DFT results

## RbSnAs (P3m1, #156)
r²SCAN results
hole eff. mass (directional harmonic avg.): 0.336 m_0

## Cd$_{3}$Be$_{2}$Se$_{2}$Te$_{3}$ (R3m, #160)
r²SCAN results
hole eff. mass (directional harmonic avg.): 0.334 m_0